First-principles data

hexagonal Li$_2$N$_2$Nb (space group No. 194) | r2SCAN (remark: the magnetic order is undecided) | magnetization M 0.00 μB per atom
tetragonal B$_2$LuRh$_2$ (space group No. 139) | PBEsol | magnetization M 0.00 μB per atom